DFT results

According to MS0, K₂TlPO₄ (I-42m, no. 121) has a calculated band-gap energy of 3.73 eV. According to r2SCAN, the Li_{Pb} defect (site 2 of 3) in lead tin sulfide (Pb₃SnS₄) (P2₁/m, no. 11) (substituted fraction x = 1/12) (remark: doubtful) has an energy of substitution of -0.71 eV. At the HSE06 level, the Si_{Al} defect (site 1 of 2) in intermetallic Ta₂Ru₅Al₃ (P-1, no. 2) (substituted fraction x = 1/9) shows a N(E) within ~0.4 eV of EF of 0.260 states/eV per atom. According to optB86b-vdW, ruthenium iridium oxide (RuIrO₄) (Cmmm, no. 65) has a N(E) within ~0.4 eV of EF of 0.508 states/eV per atom.